## CsCl (space group F-43m)
PBE+D3 results
ΔE relative to the CsCl-type structure: 147.4 meV per atom